compound  system  functional  remark  result
Co(CH2CHCH)(CO)3 on Al/Co-terminated CoAl(110)  -  RPBE//rev-vdW-DF2  the same calculation in rev-vdW-DF2 missed its lab check; the program warned about an electronic state; some starts fell apart, so it may be short-lived  E_f (vs. Co(s), CH4(g), H2O(g), H2(g)) 8.27 eV
adsorbed O atom on O-precovered Ru(0001), precoverage 11.8 × 10¹⁴ cm⁻²  lateral cell area: 1.02 nm²  r2SCAN+rVV10//rev-vdW-DF2  the same calculation in rev-vdW-DF2 missed its lab check on clean surfaces  formation energy with H2O(g) and H2(g) as reference states 0.52 eV; adsorption energy penalty vs. the clean surface (positive = weaker binding) 1.24 eV
a Si vacancy near the interface of pseudomorphic Si0.75Ge0.25 on Si(001)  7.6 Å into the Si0.75Ge0.25 from interface 1, at a site bonded to 1 Ge + 3 Si, Fermi level at the VBM of Si0.75Ge0.25, against Si  HISS  one site in one model; not checked against measurements  E_f (q = +2) 4.37 eV; E_f (q = +1) 4.24 eV; E_f (q = 0) 4.36 eV; E_f (q = -1) 5.10 eV; E_f (q = -2) 6.15 eV
nitrogen incorporated in place of oxygen in an amorphous oxide of In, Ga and Zn in the atomic ratio 2:1:3  on O site, pre-defect bond distances 1.87 Å to Ga and 1.97/2.02/2.20 Å to Zn, EC − EF = 0, w.r.t. ½N2 and ½O2  HSE06 (relaxed in HSE06)  a learned potential made the glass; not checked against measurements, and a related check on crystals missed; one site in one model  E_f (q = +1) 5.61 eV; E_f (q = 0) 4.84 eV; E_f (q = -1) 4.03 eV
F on O's site in amorphous In-Ga-Zn oxide (In:Ga:Zn = 3:1:1)  at an O site originally bonded to Zn at 1.91 Å, Zn at 1.94 Å, In at 2.10 Å, Fermi level at the conduction band minimum, against ½F2 and ½O2  r2SCAN meta-GGA  a learned potential made the glass; not checked against measurements; one site in one model; may include the glass's own relaxation  E_f (q = +1) -1.55 eV
SiI(CH3)2 adsorbed on the Mo (110) facet  -  rev-vdW-DF2  this method missed its lab check; some starts fell apart, so it may be short-lived  ΔEf [CH4(g)/SiH4(g)/HI(g)/H2(g) reference] -0.44 eV
CH2CH adsorbed on Rh(111) precovered with 6.0 CH3C per nm²  1.01 nm² cell  r2SCAN+rVV10//rev-vdW-DF2  the same calculation in rev-vdW-DF2 missed its lab check on clean surfaces; the slab's lower magnetic state isn't used  formation energy with CH4(g) and H2(g) as reference states 1.95 eV; adsorption energy penalty vs. the clean surface (positive = weaker binding) 0.37 eV
BH2 on F-precovered Ir(111) (13.6 F/nm²)  lateral cell area: 1.03 nm²  RPBE//rev-vdW-DF2  the same calculation in rev-vdW-DF2 missed its lab check on clean surfaces  formation energy with BH3(g) and H2(g) as reference states 0.09 eV; adsorption energy penalty vs. the clean surface (positive = weaker binding) 1.84 eV
F_i in a-In-Ga-Zn-O (In:Ga:Zn = 1:3:2)  at a site where it rests at charge -1 as a fluoride ion, with F bonded to Zn at 2.04 Å, Ga at 2.20 Å, In at 2.51 Å, Fermi level at the conduction band minimum, against ½F2  DD-PBE0  a learned potential made the glass; not checked against measurements; one site in one model; includes a lasting rearrangement of the glass  E_f (q = -1) -4.24 eV
fluorine-on-oxygen substitutional defect in InGaZnO4 (amorphous)  in place of O that was bonded to Ga at 1.86 and 1.90 Å, Zn at 2.06 Å and In at 2.29 Å, Fermi energy at the conduction band edge, with respect to ½F2 and ½O2  HSE06 (relaxed in HSE06)  a learned potential made the glass; not checked against measurements; one site in one model  E_f (q = +1) -0.35 eV
vacant O site near the boundary between non-crystalline HfO2 and non-crystalline InGaZnO4  0.9 Å deep in a-InGaZnO4 from interface 2, bonded to 2 Ga and 1 Hf, for EF at the valence band edge of a-InGaZnO4 and O2 molecules as the reservoir  HISS  one site in one model; a nearby site is lower; a lower state of another sort isn't counted; a lower structure may be missing; not checked against measurements  E_f (q = +2) -3.46 eV
self-trapped holes (a peroxide at charge +2) in amorphous In-Zn oxide (In:Zn = 2:1)  on atoms within a few Å of an O site at the top of the valence band, originally bonded to Zn at 1.91 Å, Zn at 2.13 Å, In at 2.14 Å, In at 2.18 Å, Fermi level at the conduction band minimum, against the perfect film  r2SCAN meta-GGA  a learned potential made the glass; not checked against measurements, and a related check on crystals missed; a single hole may be bound too weakly; one site in one model; the holes would rather be in the valence band  E_f (q = +1) 0.92 eV
SiH adsorbed on the Si-terminated (112) surface of tetragonal MoSi2  -  r2SCAN+rVV10//rev-vdW-DF2  the same calculation in rev-vdW-DF2 missed its lab check; the surface itself rearranges  formation energy with SiH4(g) and H2(g) as reference states -0.36 eV
AlHCl adspecies on the Al termination of Al3Ti(110)  -  optB88-vdW//rev-vdW-DF2  the same calculation in rev-vdW-DF2 missed its lab check  formation energy relative to Al(s) and HCl(g) -2.01 eV
F-for-O substitution in amorphous In-Ga oxide with 2 In to every 1 Ga  on O site, pre-defect bond distances 1.90 Å to Ga and 2.14/2.20/2.43 Å to In, EC − EF = 0, w.r.t. ½F2 and ½O2  DD-PBE0  a learned potential made the glass; not checked against measurements; one site in one model; includes a lasting rearrangement of the glass  E_f (q = -1) 1.94 eV
NiI adspecies on the Si termination of NiSi2(111)  -  r2SCAN+rVV10//rev-vdW-DF2  the same calculation in rev-vdW-DF2 missed its lab check  formation energy referenced to solid Ni and gas-phase HI and H2 -1.80 eV
nitrogen incorporated in place of oxygen in an amorphous oxide of In, Ga and Zn in the atomic ratio 3:2:1  at an O site originally bonded to Ga at 1.88 Å, Zn at 2.15 Å, In at 2.17 Å, Ga at 2.25 Å, Fermi level at the conduction band minimum, against ½N2 and ½O2  HSE06 hybrid DFT  a learned potential made the glass; not checked against measurements, and a related check on crystals missed; one site in one model  E_f (q = +1) 5.75 eV; E_f (q = -1) 3.35 eV
CH3O adspecies on the Si termination of Mo3Si(110)  -  optB88-vdW//rev-vdW-DF2  the same calculation in rev-vdW-DF2 missed its lab check  E_form (ref. CH4(g), H2O(g), H2(g)) 0.10 eV
chlorine incorporated in place of oxygen in an amorphous oxide of In, Ga and Zn in the atomic ratio 2:1:2  O position, pre-defect bond distances (Å): 1.88 (Zn), 2.07 (Ga), 2.16 (In), 2.34 (In), EC − EF = 0, ref. ½Cl2 and ½O2  r2SCAN meta-GGA  a learned potential made the glass; not checked against measurements; one site in one model  E_f (q = +1) 1.76 eV
SiH3SiH2 on Cp-covered NiSi(111) (mixed Ni/Si termination, initially 1.9 Cp ligands per nm²)  lateral cell area: 1.54 nm²  rev-vdW-DF2  this method missed its lab check on clean surfaces  formation energy with SiH4(g) and H2(g) as reference states -1.06 eV
H adatom on Si-terminated TaSi2(10-12)  -  RPBE//rev-vdW-DF2  the same calculation in rev-vdW-DF2 missed its lab check  formation energy relative to H2(g) -0.22 eV
self-trapped holes (a peroxide at charge +2) in amorphous In-Ga-Zn oxide (In:Ga:Zn = 1:3:6)  mean over sites at the top of the valence band, Fermi level at the conduction band minimum, against the perfect film  HSE06 (relaxed in HSE06)  a learned potential made the glass; not checked against measurements, and a related check on crystals missed  E_f (q = +2) 3.99 eV; E_f (q = +1) 2.24 eV
O_i in a-In-Ga-Zn-O (In:Ga:Zn = 1:1:4)  at a site where it rests at charge 0 as a peroxide ion, with O bonded to Zn at 2.02 Å, Zn at 2.06 Å, In at 2.62 Å, and O bonded to Zn at 2.03 Å, Zn at 2.05 Å, Zn at 2.10 Å, Fermi level at the conduction band minimum, against ½O2  HISS  a learned potential made the glass; not checked against measurements, and a related check on crystals missed; one site in one model  E_f (q = 0) 0.65 eV; E_f (q = -2) -1.40 eV
fluorine incorporated in place of oxygen in an amorphous oxide of In, Ga and Zn in the atomic ratio 2:2:1  on O site, pre-defect bond distances 1.91 Å to Zn and 2.14/2.18/2.25 Å to In, EC − EF = 0, w.r.t. ½F2 and ½O2  HSE06 (relaxed in HSE06)  a learned potential made the glass; not checked against measurements; one site in one model  E_f (q = +1) -1.25 eV